DFT results

When tetragonal dibarium stannate in I4/mmm is calculated with r²SCAN, the theoretical band gap is 3.06 eV. When rhombohedral ordered Sn$_{0.2}$Si$_{0.8}$C in R3m (+4.5% shear, axes [1$\bar{1}$00] and [0001]) is calculated with PBE, the theoretical band gap is 0.94 eV. When monoclinic InGa$_2$Al$_3$N$_6$ in Cm (P = 8 GPa) is calculated with r²SCAN, the theoretical band gap is 2.67 eV. When tetragonal CsInClBr in P4mm is calculated with GW (G0W0 from PBE), the theoretical band gap is 4.11 eV. When tetragonal Hf$_2$TaC$_3$ in I4/mmm is calculated with PBEsol, the theoretical band gap is 0.00 eV. When tetragonal tellurium(II) bromide in P4$_2$/mnm (in the TeI$_2$ lattice) is calculated with HSE06, the theoretical band gap is 1.14 eV. We ran HSE03 on a two-dimensional crystal of CuAlI$_4$ and found that its theoretical band gap is 1.38 eV. When tetragonal ordered Mg$_{0.5}$Cd$_{0.5}$Se in I$\bar{4}$2d is calculated with WC, the theoretical band gap is 1.46 eV.